At the revTPSS level, rhombohedral PbCdSeTe (space group R3m) (under uniaxial strain of -1.6% in the [0001] direction) shows a calculated band-gap energy of 0.2 eV.